Formula  Method  Result
antimony dopant replacing germanium at site 3 of atomic plane 4 (coordinated by 3 Ge and 1 Si) at the interface between Si0.5Ge0.5 and amorphous Ti0.50(Si,Ge)0.50, sample 3  r2SCAN (VASP, relaxed, spin orbit: False)  impurity segregation energy from the bulk -0.598 eV; change in electron Schottky barrier height -0.635 eV; V_doped − V_undoped 11.7 Å³
In for Si in plane 4 (site 1, with 2 Ge and 2 Si as neighbours) at a contact of amorphous Ti0.50(Si,Ge)0.50 on Si0.5Ge0.5, sample 17  DFT (r2SCAN)  V_doped − V_undoped 4.50 Å³; residual energy following removal of the dopant impurity 0.00075 eV; residual volume change after dopant removal (absolute value) 0.46 Å³
O on Re–Cu–Re(0001) under -3% strain  PET-MAD (a learned potential)  adsorption energy of atomic oxygen at 1/4 monolayer coverage -5.00 eV; differential O adsorption energy from 1/4 to 1/2 ML -4.29 eV; differential O adsorption energy from 1/2 to 1 ML -4.03 eV; ω_⊥ of adsorbed O at θ = 1/4 ML 557 cm-1
Σ3(111) grain boundary in Mo with O in hole 1 and S in hole 3 and its roomy atom taken out  PET-MAD (a learned potential)  E_seg per defect -2.19 eV; grain boundary formation energy -1.84 J/m^2; grain boundary excess volume 1.82 Å
O on Sc(0001) under -2.5% strain  r2SCAN (our DFT code, free layers: 2, k points: 12, layers: 4, vacuum ang: 18)  adsorption energy of atomic oxygen at 1/4 monolayer coverage -6.70 eV; differential O adsorption energy from 1/4 to 1/2 ML -6.71 eV; differential O adsorption energy from 1/2 to 1 ML -6.70 eV; ΔΦ at 1/4 ML -0.11 eV
Cs hop NH (O site) → Si⁴⁺ → O in a-SiO2 (model A, around site 116, Si-O-Si = 154° and 141°)  r2SCAN (VASP, relaxed)  E_f (relative to the atom in c-Si) -5.32 eV; hopping barrier 2.89 eV
a-Zr0.50Si0.50/Si (contact sample 1, dopant: In_Si, plane 2, site 3, NN: 4 Si)  r2SCAN (VASP, relaxed)  impurity segregation energy from the bulk -0.769 eV; change in electron Schottky barrier height 0.132 eV; V_doped − V_undoped 3.96 Å³
O* on the Ir monolayer of Ir/Pd/Cu(111) with +5.2% applied strain  PET-MAD (a learned potential, free layers: 5, layers: 8)  adsorption energy of atomic oxygen at 1/4 monolayer coverage -3.54 eV; differential O adsorption energy from 1/4 to 1/2 ML -2.61 eV; differential O adsorption energy from 1/2 to 1 ML -0.75 eV; ω_⊥ of adsorbed O at θ = 1/4 ML 567 cm-1